Simulation summary

Crystal  Space group  Method  Remark  Result
CaH$_{4}$O$_{2}$Br$_{2}$  No. 12  MACE-MPA-0 (machine-learned potential)  -  volume 19.2 Å³/atom
C$_{14}$H$_{14}$N$_{4}$O$_{4}$  No. 2  r²SCAN+D3(BJ)  doubtful  conduction-band effective mass 3.67 mₑ